DFT results

Crystal & Case & Method & Remark & Bader charge of Ni (ground state) [e] & Bader charge of Ni (with the core hole, counting its charge) [e] \\
\hline
bare NiSi(010), in the setting Pnma, whose b is the shortest axis & surface Ni atom (bonded to H and 4 Si, and to Si of the adsorbate; 0.2 Å above the adsorbate-free surface's top heavy atom) beside intact adsorbed SiH3(NEt2), coverage 0.89 per nm² & r2SCAN on r2SCAN+rVV10 geometries & the thin slab distorts; the surface is metastable, as it has a lower form & -0.52 & -0.12 \\